First-principles data

r2SCAN+rVV10 predicts that Tl3PrPm2Te6 (space group C2/m) has a cell volume per atom of 35.7 A^3/atom. r2SCAN+rVV10 predicts that Rb<sub>2</sub>CdNp<sub>2</sub>Se<sub>6</sub> (space group C2/m) has a cell volume per atom of 32.5 A^3/atom. r2SCAN gives MgTiPt<sub>2</sub> (space group P4/mmm) a cell volume per atom of 15.5 A^3/atom. r2SCAN+rVV10 gives TlCu<sub>2</sub>Br<sub>3</sub> (space group Cmcm) a cell volume per atom of 26.0 A^3/atom. r2SCAN predicts that Mg<sub>4</sub>GaSn (space group C2/m) has a cell volume per atom of 21.4 A^3/atom. r2SCAN predicts that K<sub>3</sub>Na<sub>2</sub>ZnF<sub>9</sub> (space group P-3m1) has a cell volume per atom of 14.6 A^3/atom. r2SCAN+U gives Ca₂UF₈ (space group I4/mmm, tetragonal) a cell volume per atom of 15.1 A^3/atom. r2SCAN gives CaNiPt (space group Imma) a cell volume per atom of 16.8 A^3/atom. r2SCAN gives Y(CO<sub>3</sub>)F (yttrium fluoride carbonate) (space group P-62m) a cell volume per atom of 10.8 A^3/atom. r2SCAN predicts that NbV<sub>6</sub>Sn<sub>6</sub> (space group P6/mmm) has a cell volume per atom of 18.1 A^3/atom. r2SCAN predicts that Ba<sub>6</sub>RhPtAg (space group P-31c) has a cell volume per atom of 45.6 A^3/atom. r2SCAN+rVV10 gives TlScSeS (space group R3m) a cell volume per atom of 24.3 A^3/atom.